- BaLaGaS₄ [P2₁/m, #11]: r2SCAN+rVV10 V/N 25.6 Å³ per atom
- Na3Tm3ZrS8 [R-3m]: r²SCAN V/N 23.0 Å³ per atom